Simulation summary

DFT (r2SCAN) run on AgBrCl5Cs2Cu [Fmm2] finished: mean nearest-neighbour distance of Cl = 2.302 angstrom